{"compound": "tetragonal Rb2CsTcO4", "space_group": "I-4, No. 82", "method": "DFT-r2SCAN", "remark": "without LO-TO splitting", "highest phonon wavenumber at q = 0 (without LO–TO splitting) [cm⁻¹]": 799}